CsBC4N4 [I4_1/a, #88] by r2SCAN → unsigned quadrupole coupling constant (QCC) of N 4.34 MHz, highest-frequency N NQR line 3.27 MHz
C11H19Cl2FeN2PS [P-1, #2] by r2SCAN+rVV10 → unsigned quadrupole coupling constant (QCC) of S 30.1 MHz, highest-frequency S NQR line 15.4 MHz
ZnCuZr [P-6m2, #187] by r2SCAN → unsigned quadrupole coupling constant (QCC) of Cu 20.7 MHz, highest-frequency Cu NQR line 10.3 MHz, electric field gradient V_zz at Zn 7.18 ×10²¹ V/m², Zn-site field-gradient asymmetry parameter 0.00, unsigned quadrupole coupling constant (QCC) of Zn 21.2 MHz, highest-frequency Zn NQR line 6.36 MHz
CoLa2C4 [Ibam, #72] by r2SCAN → unsigned quadrupole coupling constant (QCC) of Co 49.9 MHz, highest-frequency Co NQR line 10.5 MHz
GaZr3N [Cmcm, #63] by r2SCAN → unsigned quadrupole coupling constant (QCC) of N 0.247 MHz, highest-frequency N NQR line 0.232 MHz
MnMoSrP2 [I-4m2, #119] by r2SCAN → unsigned quadrupole coupling constant (QCC) of Mo 1.37 MHz, highest-frequency Mo NQR line 0.410 MHz, electric field gradient V_zz at Mn 5.74 ×10²¹ V/m², Mn-site field-gradient asymmetry parameter 0.00, unsigned quadrupole coupling constant (QCC) of Mn 45.8 MHz, highest-frequency Mn NQR line 13.7 MHz
SrPtRuO6 [P312] by r2SCAN → unsigned quadrupole coupling constant (QCC) of Ru 22.6 MHz, highest-frequency Ru NQR line 6.79 MHz, electric field gradient V_zz at O 7.55 ×10²¹ V/m², O-site field-gradient asymmetry parameter 0.93, unsigned quadrupole coupling constant (QCC) of O 4.68 MHz, highest-frequency O NQR line 1.25 MHz
NiHfGe2 [P4/nmm, #129] by r2SCAN → unsigned quadrupole coupling constant (QCC) of Ni 10.8 MHz, highest-frequency Ni NQR line 5.39 MHz
Ir2Mg2SrB [P4/mmm, #123] by r2SCAN → unsigned quadrupole coupling constant (QCC) of Mg 7.59 MHz, highest-frequency Mg NQR line 2.28 MHz, electric field gradient V_zz at B 2.20 ×10²¹ V/m², B-site field-gradient asymmetry parameter 0.00, unsigned quadrupole coupling constant (QCC) of B 2.16 MHz, highest-frequency B NQR line 1.08 MHz
SnAl2BaS6 [C2/c, #15] by r2SCAN+rVV10 → unsigned quadrupole coupling constant (QCC) of Al 2.05 MHz, highest-frequency Al NQR line 0.579 MHz, electric field gradient V_zz at Sn 4.46 ×10²¹ V/m², Sn-site field-gradient asymmetry parameter 0.73
LaRbSiS4 [Pnma, #62] by r2SCAN+rVV10 → unsigned quadrupole coupling constant (QCC) of La 43.5 MHz, highest-frequency La NQR line 8.37 MHz, electric field gradient V_zz at Si -1.20 ×10²¹ V/m², Si-site field-gradient asymmetry parameter 0.38
VNbS5 [P2_1/m, #11] by r2SCAN+rVV10 → unsigned quadrupole coupling constant (QCC) of V 1.88 MHz, highest-frequency V NQR line 0.394 MHz
RuRb2Te3O12 [R-3m, #166] by r2SCAN → unsigned quadrupole coupling constant (QCC) of Ru 170 MHz, highest-frequency Ru NQR line 51.1 MHz, electric field gradient V_zz at Te -17.1 ×10²¹ V/m², Te-site field-gradient asymmetry parameter 0.17
Nd2ScCrO6 [P21/c] by r2SCAN+U → unsigned quadrupole coupling constant (QCC) of Cr 2.40 MHz, highest-frequency Cr NQR line 1.24 MHz
MoSc2BiO8 [Cmmm, #65] by r2SCAN → unsigned quadrupole coupling constant (QCC) of Sc 15.4 MHz, highest-frequency Sc NQR line 3.29 MHz, electric field gradient V_zz at Mo 3.21 ×10²¹ V/m², Mo-site field-gradient asymmetry parameter 0.29, unsigned quadrupole coupling constant (QCC) of Mo 1.71 MHz, highest-frequency Mo NQR line 0.503 MHz
LaBSe3 [P2_1/c, #14] by r2SCAN → unsigned quadrupole coupling constant (QCC) of B 1.93 MHz, highest-frequency B NQR line 0.970 MHz
Ti2Hf [P6/mmm, #191] by r2SCAN → unsigned quadrupole coupling constant (QCC) of Ti 1.07 MHz, highest-frequency Ti NQR line 0.229 MHz
Ga2SrGe [Pnma, #62] by r2SCAN → unsigned quadrupole coupling constant (QCC) of Ge 27.8 MHz, highest-frequency Ge NQR line 4.61 MHz
GaZr4AsN2 [P-6m2, #187] by r2SCAN → unsigned quadrupole coupling constant (QCC) of As 7.89 MHz, highest-frequency As NQR line 3.94 MHz, electric field gradient V_zz at N -0.18 ×10²¹ V/m², N-site field-gradient asymmetry parameter 0.00, unsigned quadrupole coupling constant (QCC) of N 0.088 MHz, highest-frequency N NQR line 0.066 MHz
Cr5B2As [I4/mcm, #140] by r2SCAN → unsigned quadrupole coupling constant (QCC) of As 53.1 MHz, highest-frequency As NQR line 26.5 MHz
Na3(CO3)Cl [R-3c] by r2SCAN → unsigned quadrupole coupling constant (QCC) of Cl 6.09 MHz, highest-frequency Cl NQR line 3.05 MHz
Zr3Cu2Na2S8 [C2/m, #12] by r2SCAN → unsigned quadrupole coupling constant (QCC) of Cu 3.76 MHz, highest-frequency Cu NQR line 2.05 MHz
C12H14Br2N2Zn [C2/c, #15] by r2SCAN+rVV10 → unsigned quadrupole coupling constant (QCC) of Zn 7.63 MHz, highest-frequency Zn NQR line 2.17 MHz, electric field gradient V_zz at Br 22.2 ×10²¹ V/m², Br-site field-gradient asymmetry parameter 0.33, unsigned quadrupole coupling constant (QCC) of Br 166 MHz, highest-frequency Br NQR line 84.2 MHz
CoReB [Pnma, #62] by r2SCAN → unsigned quadrupole coupling constant (QCC) of Co 30.1 MHz, highest-frequency Co NQR line 6.22 MHz, electric field gradient V_zz at B -0.30 ×10²¹ V/m², B-site field-gradient asymmetry parameter 0.22, unsigned quadrupole coupling constant (QCC) of B 0.298 MHz, highest-frequency B NQR line 0.150 MHz